First-principles data

YScAs2O8 (I-4m2, no. 119) was studied in PBEsol, where its electron band mass equals 0.51 m_e.

Within LDA, SrYIr4 (F-43m) (on the lattice of CaYIr4) is found to have an electronic DOS in a window of about ±0.2 eV centered on the Fermi energy of 0.917 states/eV per atom.

WNbC2 (P31m, no. 157) was studied in PBEsol, where its electronic DOS in a window of about ±0.4 eV centered on the Fermi energy equals 0.326 states/eV per atom.

CaZrO3 (R-3c, no. 167) (on the lattice of SrZrO3) was studied in LDA, where its average ε∞ equals 4.684, its zero-frequency electronic refractive index (directional average) equals 2.164 and its signed birefringence (nε − nω) equals -0.044. As measured, unstrained CaZrO3 (orthorhombic perovskite, Pnma) has a refractive index of 2.05 (at 589 nm, least principal value).

Within r2SCAN, BeMn3Se4 (R3m, no. 160) (remark: not the ground state) is found to have a magnetic moment per atom of 1.88 μB per atom.

CsBaF3 (R3c, no. 161) was studied in PBEsol, where its static dielectric constant equals 9.4.

Within PBEsol, Cd2HgS2Te (Imm2, no. 44) is found to have a lowest Γ-point phonon frequency excluding acoustic modes (imaginary reported as negative) of 21.92 cm⁻¹, an orientation-averaged phonon thermal conductivity at 300 K of 1.385 W/(m·K) and an orientation-averaged phonon thermal conductivity at 300 K for isotopically pure material of 1.398 W/(m·K).

Within BEEF-vdW, NbAgCo3Ni (R3m, no. 160) (remark: doubtful) is found to have a formation energy of 0.01 eV atom⁻¹.

Within LDA, ordered Mg0.25Cd0.75S0.75Se0.25 (P3m1, no. 156) (at 2 GPa) (remark: without LO-TO splitting) is found to have a top zone-centre optical mode of 346 cm⁻¹.

Y2CuZnAs2O2 (P-4m2, no. 115) (+2.4% biaxial strain in the (110) plane) was studied in PBEsol, where its electronic DOS in a window of about ±0.2 eV centered on the Fermi energy equals 0.182 states/eV per atom, its strain energy equals 8.661 meV/atom and its mean biaxial stress (tension positive) equals 3.401 GPa.

CsIBr6 (R-3m, no. 166) was studied in r2SCAN (remark: doubtful: two programs disagree under PBEsol), where its static dielectric constant equals 10.7.

Within PBEsol+DMFT, MnCo2Ge (Fm-3m, no. 225) is found to have a largest local d moment surviving at long times in the paramagnet of 3.405 Bohr magnetons and an instantaneous d-shell moment (maximum over sites) of 3.584 Bohr magnetons.

Sr4ZnIn (P4/mmm) was studied in r2SCAN, where its formation energy equals -0.26 eV atom⁻¹.

YMnF6 (Fm-3m) was studied in r2SCAN, where its theoretical density equals 3.122 g/cc, its average nearest-neighbour interatomic distance equals 1.955 Å, its unit-cell edge length a equals 8.186 Å and its average distance from the Mn site to its 6 nearest neighbors equals 1.924 Å.

Zr2As (P4/nmm) was studied in r2SCAN, where its formation energy equals -1.00 eV atom⁻¹.

CSi3Ge4 (P3m1, no. 156) was studied in r2SCAN, where its formation energy equals 0.29 eV atom⁻¹.